Computed values

Calculations on an O atom (of a hydroxyl; neighbours Zn at 2.05 Å (which has 4 O), Ga at 2.06 Å (5 O), In at 2.59 Å (6 O); H at 0.976 Å; 0.98 Å from the defect) at interstitial H (charge +1; as a hydroxyl; nearest metals Ga at 2.4 Å, Zn at 2.5 Å, Zn at 2.6 Å, In at 2.9 Å and Zn at 2.9 Å) in a-InGaZnO4 (cooling rate 270 K/ps) with HSE06 on r²SCAN geometries (remark: such values missed their lab check; a learned potential made the glass; includes a lasting rearrangement of the glass) yield a quadrupole coupling C_Q of ¹⁷O of -5.18 MHz and a field-gradient asymmetry η of 0.70.

With ωB97M-V//r²SCAN+rVV10, we obtain for the reaction O-H* + AlMe2(OiPr) → O-AlMe2* + iPrOH (AlMe2(OiPr) = isopropoxodimethylaluminium) at a full inhibitor layer of (dimethylamino)trimethylsilane (bound by SiMe3(NMe2) + H* → SiC3H9* + C2H7N; 2.8 per nm²), less one molecule per cell, on amorphous SiO2 with 4.1 OH per nm² (1.45 nm² cell) (remark: not checked against measurements; one patch of a glass that a learned potential made; the slab has a lower form) a reaction energy (from the separated reactants to the adsorbed products) of -1.62 eV and a reaction energy (from the separated reactants to the separated products) of -0.91 eV.